MS0 run on trigonal GaBNP (space group P3m1), (11-20) facet, 9.5 Å thick film finished: IP = 5.27 eV
optPBE-vdW run on monoclinic AgCu9 (space group C2/m) (remark: doubtful: it includes the strain energy of another functional's geometry) finished: ΔE_f = 0.05 eV/atom
DFT-LDA run on trigonal Rb2LiIrH6 (space group P-3m1), (11-20) facet, 5.9 Å thick film finished: electron affinity χ = 1.10 eV
r²SCAN run on rhombohedral LaFeAl2O6 (space group R3), substitutional fluorine impurity at the oxygen site (site 1 of 2), x_F = 4.17% (remark: not the ground state) finished: lattice parameter a = 5.198 Å, c = 13.26 Å, average bond length at the dopant site (3 nearest neighbors) = 2.150 Å, atomic volume change ΔΩ/Ω_0 = 0.605 %
HSE run on HfZrNb2N4 (space group P-6m2), B substituting for N (next to 3 Nb and 3 Zr), 1 in 16 finished: substitution energy = 2.03 eV
GGA-PBEsol run on rhombohedral Ti4Co3Pd (space group R-3m), (11-20) facet, 4.2 Å thick film finished: net magnetization = 0.00 μB per atom
r²SCAN run on rhombohedral Ag3Cu2Al3 (space group R3m), (11-20) facet, 7.1 Å thick film finished: workfunction = 4.13 eV
r2SCAN+D3(BJ)-ATM run on tetragonal ZrIn2Ga (space group P4/mmm), substitutional tantalum impurity at the zirconium site, 1/8 substitution finished: density of states within about 0.4 eV of the Fermi energy = 0.401 states/eV per atom
HSE run on Ti2IrPtCu2Al2 (space group P-4m2), Si substituting for Al, 1 in 8 finished: density of states within about 0.4 eV of the Fermi energy = 0.391 states/eV per atom
HSE run on orthorhombic NbPt2 (space group Immm), (110) facet, 9.1 Å thick film finished: theoretical VBM–CBM gap = 0.00 eV
DFT-LDA run on hexagonal Ti2InN (space group P63/mmc) finished: density of states within about 0.4 eV of the Fermi energy = 0.536 states/eV per atom
optB88-vdW run on triclinic Cd5Zn2Se3Te4 (space group P1), neutral zinc-on-tellurium antisite defect (site 3 of 4), 28 atoms per supercell, pure elements as reference (remark: doubtful: it includes the strain energy of another functional's geometry) finished: E_form = 2.31 eV
GGA-PBEsol run on In7GaP6Sb2 (space group Cm), Hg substituting for In (site 4 of 5), 1 in 14 finished: substitution energy = 0.97 eV
rev-vdW-DF2 run on ZrClBr2 (space group Cmcm) finished: mean atomic volume = 29.0 Å^3/atom
r²SCAN run on tetragonal MgCu2GeTe4 (space group I-42m) finished: ΔE_f = -0.34 eV/atom
MACE-MPA-0 (machine-learned potential) run on hexagonal Ni6InSn (space group P-6m2) finished: mean atomic volume = 13.0 Å^3/atom
PET-OMat-S (machine-learned potential) run on tetragonal RbLiTe (space group P4/nmm) finished: mean atomic volume = 33.0 Å^3/atom
HSE run on tetragonal ScTi2Fe3 (space group P4/mmm) (remark: doubtful: it includes the strain energy of another functional's geometry) finished: ΔE_f = 0.13 eV/atom
GGA-PBEsol run on hexagonal Hf6FeIn2 (space group P-62m), substitutional silver impurity at the indium site, 1/6 substitution (remark: doubtful) finished: substitution energy = 0.89 eV
HSE03 run on tetragonal ZrTa3Nb4 (space group P4/mmm), neutral tantalum vacancy defect (site 2 of 3), supercell size: 32 atoms finished: density of states within about 0.4 eV of the Fermi energy = 1.110 states/eV per atom
r2SCAN-L run on L12 AuCu3, substitutional calcium impurity at the copper site, 1/24 substitution finished: density of states within about 0.4 eV of the Fermi energy = 0.304 states/eV per atom
PET-OMat-S (machine-learned potential) run on Ti2VMo5 (space group I4/mmm), Nb substituting for V, 1 in 4 finished: substitution energy = -0.02 eV
HSE03 run on trigonal Ca3Pd9B2Ge (space group P-3), substitutional lanthanum impurity at the calcium site (12-fold site), 1/9 substitution finished: density of states within about 0.4 eV of the Fermi energy = 0.292 states/eV per atom
BLYP run on orthorhombic Sr2Au (space group Pnnm), (001) facet, 6.7 Å thick film (remark: doubtful: it includes the strain energy of another functional's geometry) finished: E_surf = 0.36 J/m2
GGA-PBEsol run on MnAu4Ag (space group P4/mmm) (remark: not the ground state) finished: c44 = 62.32 GPa, max. atomic spin moment m_s = 3.997 μ_B
HISS run on triclinic AuSe6Br2 (space group P-1), neutral gold self-interstitial, supercell size: 27 atoms (remark: doubtful: the average over energy may be far from the value at the Fermi level itself, and can even change the other way) finished: density of states within about 0.4 eV of the Fermi energy = 0.204 states/eV per atom
GGA-PBEsol run on tetragonal ZrTaIr2 (space group P4/mmm), (110) facet, 6.3 Å thick film finished: workfunction = 4.24 eV
HISS run on Ir2CoPt (space group R3m), (11-20) surface, 8.1 Å film finished: theoretical VBM–CBM gap = 0.00 eV
rVV10 run on rhombohedral HfZrVSe6 (space group R3) finished: net magnetization = 0.13 μB per atom
rVV10 run on monoclinic ordered In0.5Ga0.5S (space group P21/m), (010) facet, 11.0 Å thick film finished: IP = 5.01 eV
GGA-PBEsol run on trigonal SrRhO6I (space group P312) finished: theoretical lowest direct band-gap energy E_dir = 1.562 eV
GGA-PBEsol run on cubic V3Co (space group Pm-3n), substitutional palladium impurity at the cobalt site, 1/8 substitution (remark: doubtful: the average over energy may be far from the value at the Fermi level itself, and can even change the other way) finished: density of states within about 0.4 eV of the Fermi energy = 1.087 states/eV per atom